{"formula": "a single Ge adatom on Al(111)", "xc": "RPBE", "remark": "not checked against measurements", "energy change on adsorbing an isolated atom on the surface (negative if bound) [eV]": -3.320}